Calculated properties

| Compound | Space group | Case | Method | Result |
|---|---|---|---|---|
| GaAlN2 | P3m1 | +2.4% biaxial strain in the (10-10) plane | PBEsol | strain-induced change in total energy 14.51 meV/atom; average in-plane normal stress (+ tensile, − compressive) 8.998 GPa |
| PtSnS2Se2 | P-3m1 | ε_biax = -2% in the (0001) plane | rev-vdW-DF2 | strain-induced change in total energy 7.478 meV/atom; average in-plane normal stress (+ tensile, − compressive) -2.706 GPa |
| Sn3GeSi | R3m | shear strain of +3.6% between the [1-100] and [0001] directions | PBEsol | strain-induced change in total energy 3.078 meV/atom; σ_shear 0.925 GPa |
| layered lithium cobalt oxide | R-3m | ε = +3.6% along [1-100], all other strain components zero | r²SCAN | strain-induced change in total energy 12.27 meV/atom; stress along the uniaxial loading direction (positive for tension) 13.44 GPa |